ordered SrZr0.5Ti0.5O3 [I4/m]
functional: r2SCAN
me* in the ab plane: 1.1 m_e
effective electron mass in the c direction: 0.57 m_e

Zr3WN6 [Cmc21]
functional: HSE06
theoretical Eg (direct): 2.94 eV
theoretical Eg (with SOC): 2.59 eV
theoretical min. direct gap (incl. SOC): 2.93 eV

LiNbSeS [P-3m1]
functional: r2SCAN shifted to the HSE06 gap
refractive index in the long-wavelength limit: 3.43
high-frequency relative permittivity: 11.8
real refractive index (589 nm): 4.65
birefringence in the long-wavelength limit: 0.780
double refraction for 589 nm light: 1.880
photon energy hν at the 1 per micron onset of direct absorption: 1.80 eV

Th2AlH4 [I4/mcm]
functional: r2SCAN
Al quadrupolar coupling constant CQ (absolute value): 8.88 MHz
Al NQR frequency ν_NQR (highest line): 2.66 MHz
EFG tensor eigenvalue Vzz for H: 0.28 ×10²¹ V/m²
hydrogen electric field gradient (EFG) asymmetry parameter: 0.73
H quadrupolar coupling constant CQ (absolute value): 0.019 MHz
H NQR frequency ν_NQR (highest line): 0.018 MHz